{"formula": "NaLiZnO2", "sg": "P3m1, no. 156", "case": "under uniaxial strain of -3.6% in the [0001] direction, other dimensions fixed", "xc": "HSEsol", "effective mass of electrons [mₑ]": 0.32}
{"formula": "CuAlS2", "sg": "P4_2/m, no. 84", "case": "same cell size and shape as CuAlSe2", "xc": "DFT-PBEsol", "effective mass of electrons [mₑ]": 0.64, "experimental value": "unstrained CuAlS2 (I-42d): electron mass 0.12 m_e (single crystal, exciton reflectivity analysis)"}